DFT results

compound; space group; theory; E_f [eV/atom]
Y2CaAs2; P4/mbm; r2SCAN+D3(BJ); -1.39